Computed values

PBEsol ΔSCF on r²SCAN+rVV10 geometries gives a surface Hf atom (bonded to 6 O; 2.1 Å below the surface's top heavy atom; one of 3 alike) of hydroxylated monoclinic HfO2(-111), with 2.3 terminal OH, 2.3 bridging OH and 2.3 H2O per nm² (remark: its lab check passed, but had no case like this; less sure for a transition metal in a compound) a hafnium 4f7/2 core-electron binding energy shift (ΔCEBE) from the same level in the substrate of 0.27 eV.